crystal; symmetry; method; result
YPSe3S; P-1; r²SCAN+rVV10; "NN P–S separation 2.07 Å; NN P–Se separation 2.16 Å; NN Y–Se separation 2.84 Å"
TlHgIrF6; P-31c; r²SCAN; "NN Ir–F separation 1.99 Å; NN Hg–F separation 2.37 Å; NN Tl–F separation 2.74 Å"
CaCoF5; P21/c; r²SCAN+U; "NN Co–F separation 1.84 Å; NN Ca–F separation 2.21 Å"
La2Ir2Si2C; C2/m; r²SCAN; "NN Ir–C separation 1.90 Å; NN Ir–Si separation 2.42 Å; NN La–C separation 2.80 Å"
BaIr4Si4; I4/m; r²SCAN; "NN Ir–Si separation 2.34 Å; NN Ba–Si separation 3.51 Å"
Ag3Zn2F8; C2/m; r²SCAN; "NN Zn–F separation 2.01 Å; NN Ag–F separation 2.18 Å"
C9H10Br2O; P-1; r²SCAN+rVV10; "NN C–H separation 1.08 Å; NN C–O separation 1.35 Å; shortest C–C bond length 1.39 Å; NN C–Br separation 1.95 Å"
Mn2Ga4O9; C2/c; r²SCAN+U; "NN Ga–O separation 1.90 Å; NN Mn–O separation 1.92 Å"
Zr3TiZn2; Cmmm; r²SCAN; "NN Zr–Zn separation 2.85 Å; NN Zr–Ti separation 2.90 Å"
Ba4AgAuO; Cmcm; r²SCAN; "NN Ba–O separation 2.58 Å; NN Ba–Au separation 3.25 Å; NN Ba–Ag separation 3.49 Å"
LaNi2Cu9; I41/amd; r²SCAN; "NN Ni–Cu separation 2.40 Å; NN La–Cu separation 3.13 Å"
Eu3Ni4Ga4; I-43m; r²SCAN; "NN Ni–Ga separation 2.35 Å; NN Eu–Ga separation 3.05 Å"